Calculated properties

β-Si₃N₄(0001) with 6.0 OH/nm² and 6.0 NH/nm², reaction O-H* + Ru(EtCp)(NC4H4) → O-Ru(EtCp)* + pyrrole (Ru(EtCp)(NC4H4) = (ethylcyclopentadienyl)(pyrrolyl)ruthenium), supercell area of 1.50 nm² | r2SCAN+rVV10 (remark: the slab has a lower form) | lower bound on the transition state's imaginary frequency 85 cm-1 | zero-point correction to the transition-state energy (relative to the separated reactants) 0.03 eV
α-cristobalite SiO₂(101) slab terminated by 4.9 single Si–OH groups per nm² of surface, etch step (*O)3Hf(OH) + HF(g) → (*O)3HfF + H2O(g) (HF replacing OH; Hf in place of the reacting Si atom), in-plane cell area of 1.63 nm² | r2SCAN+rVV10 (remark: the saddle covers only a later part of the step; so low a frequency is only rough) | lower bound on the transition state's imaginary frequency 85 cm-1
Si(100)-(2×1) passivated with one H per dimer atom (two per dimer), etch step (*Si)2(*SiH)SnF + HF(g) + H2O(g) → (*Si)(*SiH)SnF2 + *SiH + H2O(g) (HF breaking the Sn-Si back bond, with H2O as the proton's relay; Sn in place of the reacting Si atom), cell area 1.18 nm² | r2SCAN+rVV10 | lower bound on the transition state's imaginary frequency 1056 cm-1
Si0.5Ge0.5(100), with OH on each dimer's Si and H on its Ge, on alternate sides of the row, etch step (*Ge)(*GeH)(*Si)Si(OH) + H2O(g) → (*Ge)(*Si)Si(OH)2 + *GeH2 (H2O breaking the Si-Ge dimer bond), at the Si that starts bonded to O at 1.66, Si at 2.36, Ge at 2.40 and Ge at 2.46 Å, whose 2.46 Å bond breaks, 1.22 nm² cell | r2SCAN+rVV10 (remark: one random arrangement of the alloy; so low a frequency is only rough) | lower bound on the transition state's imaginary frequency 176 cm-1